Simulation summary

Q: What does DFT-LDA give for wurtzite AlN with Mg on 16.7% of the cation sites and Zr on 16.7% of the cation sites ((0001) film at +1% biaxial strain, one quasi-random Al32Mg8Zr8N48 cell, single domain) (remark: not checked against measurements)?
A: The elastic stiffness coefficient c11 (Voigt notation) is 292 GPa, the elastic stiffness coefficient c12 (Voigt notation) is 139 GPa, the elastic stiffness coefficient c13 (Voigt notation) is 127 GPa, the elastic stiffness coefficient c33 (Voigt notation) is 190 GPa and the elastic stiffness coefficient c44 (Voigt notation) is 101 GPa.

Task: estimate the DFT (PBEsol) result for polar o-Hf₀.₅Zr₀.₅O₂ co-doped on the cation sublattice with Y (3.12%) and Ta (3.12%) (stress-free, one quasi-random Hf15Zr15YTaO64 cell, single domain, axis 1 the long one and 3 along the polarization as counted from fluorite) (remark: not checked against measurements).
Answer: elastic stiffness coefficient c11 (Voigt notation) 370 GPa, elastic stiffness coefficient c22 (Voigt notation) 384 GPa, elastic stiffness coefficient c33 (Voigt notation) 371 GPa, elastic stiffness coefficient c23 (Voigt notation) 128 GPa, elastic stiffness coefficient c13 (Voigt notation) 113 GPa and elastic stiffness coefficient c12 (Voigt notation) 147 GPa

Task: estimate the DFT (r2SCAN) result for the polar Pca2₁ phase of ZrO₂ with 9.38 cat.% Co and compensating vacancies on 4.69% of O sites (stress-free, one quasi-random Zr29Co3O61 cell, single domain, axis 1 the long one and 3 along the polarization as counted from fluorite) (remark: not checked against measurements).
Answer: elastic stiffness coefficient c11 (Voigt notation) 313 GPa, elastic stiffness coefficient c22 (Voigt notation) 347 GPa, elastic stiffness coefficient c33 (Voigt notation) 352 GPa, elastic stiffness coefficient c23 (Voigt notation) 134 GPa, elastic stiffness coefficient c13 (Voigt notation) 112 GPa and elastic stiffness coefficient c12 (Voigt notation) 133 GPa

Q: What does DFT-LDA give for polar orthorhombic (Pca21) ZrO2 with La on 12.5% of the cation sites and Ta on 12.5% of the cation sites (stress-free, one quasi-random Zr24La4Ta4O64 cell, single domain, axis 1 the long one and 3 along the polarization as counted from fluorite) (remark: not checked against measurements)?
A: The elastic stiffness coefficient c11 (Voigt notation) is 288 GPa, the elastic stiffness coefficient c22 (Voigt notation) is 368 GPa, the elastic stiffness coefficient c33 (Voigt notation) is 355 GPa, the elastic stiffness coefficient c23 (Voigt notation) is 137 GPa, the elastic stiffness coefficient c13 (Voigt notation) is 99 GPa and the elastic stiffness coefficient c12 (Voigt notation) is 125 GPa.